r2SCAN run on Li5Mg2Cd3P5 (I-4m2) finished: average volume per atom = 18.4 Å³/atom
r2SCAN run on Na₆ZnS₄ (P6₃mc, No. 186) finished: formation energy = -1.25 eV per atom
HSE06 run on LiHg₂O₂ (C2/m, No. 12) finished: calculated band gap = 1.98 eV
r2SCAN+D4 run on SbIBr2Cl6 (C2) finished: average volume per atom = 35.6 Å³/atom